Simulation summary

## trimethylsilylated α-cristobalite SiO2(101) (2.4 OSiMe3/nm², 2.4 OH/nm²), O atom (in a molecule with no bond to the surface; bonded to H and C; accepting an H bond from O, donating an H bond to O) of intact adsorbed MeOH, coverage 0.61 per nm²
HSE06 ΔSCF on r2SCAN+rVV10 geometries results
remark: its lab check passed, but had no case like this; one of several forms of this termination
oxygen 1s ionisation energy referred to the adsorbate-free surface's vacuum level after calibration against a single measured line: 537.80 eV
O 1s binding energy shift relative to the substrate peak: 0.57 eV